Formula	Space group	Case	Functional	Remark	Result
ordered In0.75Ga0.25Sb	P-4m2, no. 115	neutral vacancy on the indium sublattice (VIn) (site 1 of 2), 32-atom cell, from the pure elements	mBEEF	doubtful: it includes the strain energy of another functional's geometry	formation energy 2.5 eV
Au2MgO4	C2/c, no. 15	neutral vacancy on the gold sublattice (VAu), 28-atom cell, from the pure elements	optB88-vdW	doubtful: it includes the strain energy of another functional's geometry	formation energy 3.3 eV
HfMgZn	P4/nmm, no. 129	(100) surface, 4.8 Å film	HSE06	doubtful: it includes the strain energy of another functional's geometry	surface energy 1.4 J/m²
Fe2CoRu5Ga8	I4/mmm	-	r²SCAN	doubtful	formation energy -0.2 eV per atom
VTe2H	R3m	neutral V vacancy, 28-atom cell	PBEsol+SOC	doubtful: the moment doesn't fit the electron count, so bands are partly filled on this k-mesh	net spin moment of the cell 0.874 μB; largest spin moment on one atom 0.092 μB; largest orbital moment on one atom, in size 0.009 μB
Cd2Hg3Zn3S8	P-4	Ga substituting for Cd (site 1 of 2), 1 in 4	r²SCAN	-	lattice constant a 5.740 Å; lattice constant c 11.22 Å; mean distance from the doped site to its 4 nearest neighbours 2.323 Å; change in volume per atom -0.442 %
FO4PW	C2/c, no. 15	-	GGA-PBEsol	-	density 5.312 g/cm³; mean distance to the nearest neighbour 1.665 Å; mean distance from W to its 6 nearest neighbours 1.982 Å
AlLaS3	R-3c, no. 167	-	OFR2	-	hole mass (harmonic mean over directions) 0.492 m_e
Ru17Zr	C2/m, no. 12	middle pair	optB88-vdW	-	density of states within about 0.4 eV of the Fermi level 0.906 states/eV per atom
C3Hf6N5Zr2	Cm, no. 8	-	r2SCAN+D3(BJ)	-	density of states within about 0.4 eV of the Fermi level 0.237 states/eV per atom
ordered YSc2Al1.5In0.5N5	C2/m, no. 12	-	r²SCAN	-	formation energy -1.6 eV per atom
Pd3Te10Zr2	P-1, no. 2	neutral palladium-on-tellurium antisite defect (PdTe) (site 1 of 5), 30-atom cell, from the pure elements	r2SCAN+rVV10	doubtful: it includes the strain energy of another functional's geometry	formation energy 0.9 eV
Ba2AuCu	Pmc21	neutral Ba vacancy (next to 4 Au and 3 Cu), 32-atom cell, from the pure elements	SevenNet-l3i5 (machine-learned potential)	-	formation energy 1.2 eV
ordered In0.75Ga0.25Te0.75Se0.25	-	atomically thin sheet	PBEsol+D3(BJ)	doubtful	electron affinity 4.3 eV
GaIn2SSe2	P3m1, no. 156	neutral vacancy on the selenium sublattice (VSe) (site 3 of 4), 36-atom cell	HISS	-	calculated widest gap near the Fermi level 1.397 eV; calculated gap between filled and empty levels 1.397 eV
Co4Ni2Pt	Cm, no. 8	-	GGA-PBEsol	-	calculated band gap 0.0 eV
Mo4TaW2	I4mm, no. 107	-	AM05	-	density of states within about 0.4 eV of the Fermi level 0.479 states/eV per atom
PtTeSe4	P-1	-	rVV10	-	formation energy -0.1 eV per atom
CuGeHf2	-	slab cut parallel to the (010) plane, about 8 Å thick (on the ordered crystal's own axes)	mBEEF	-	work function 3.7 eV
ordered SnS1.5Se0.5	P-1, no. 2	atomically thin sheet, 2 layers	r2SCAN+rVV10	-	mean electron effective mass 0.34 electron masses
YPtCuGa2	P4/nmm	Pd substituting for Pt, 1 in 6	HSE06	-	density of states within about 0.4 eV of the Fermi level 0.401 states/eV per atom
BaSrCdPBi	Cmc21	(100) surface, 9.2 Å film	HSE06	-	calculated smallest direct gap 0.825 eV
BiS4Tl2Y	P2/m, no. 10	neutral bismuth-on-thallium antisite defect (BiTl) (site 1 of 2), 32-atom cell, from the pure elements	GGA-PBEsol	-	formation energy 1.6 eV
As3In7Sb4	C2/m, no. 12	silicon substitutional on indium (SiIn) (next to 1 As and 5 Sb), 1 in 21	r2SCAN+SOC	doubtful: it includes the strain energy of another functional's geometry	substitution energy 0.9 eV